Computed values

Within GGA-PBEsol, Nb2 Pt1 Zr1 (Ama2) is found to have an E$_{form}$ of -0.49 eV/atom.
Al2 Ga1 P3 (C222$_{1}$) was studied in HSE, where its E$_{form}$ equals -0.66 eV/atom.
Within HSE, Bi1 La2 Te1 (I4$_{1}$/amd) (remark: doubtful: it includes the strain energy of another functional's geometry) is found to have an E$_{form}$ of -1.59 eV/atom.
Al3 O2 S1 Y9 (P-3m1) was studied in AM05 (remark: doubtful: it includes the strain energy of another functional's geometry), where its E$_{form}$ equals -1.22 eV/atom.
Within DFT-LDA, a free-standing 2D crystal of Pt1 S1 Se3 Sn1 (Cm) (1-layer) (remark: doubtful: it includes the strain energy of another functional's geometry) is found to have an E$_{form}$ of -0.37 eV/atom.
Within r²SCAN, TaTiPtAl3 (P63mc) is found to have an E$_{form}$ of -0.71 eV/atom.
Within HSE, Al2 Ti1 (Pmmn) (remark: doubtful: it includes the strain energy of another functional's geometry) is found to have an E$_{form}$ of -0.22 eV/atom.
Ag2 Cu7 (R-3) was studied in HSE (remark: doubtful: it includes the strain energy of another functional's geometry), where its E$_{form}$ equals 0.08 eV/atom.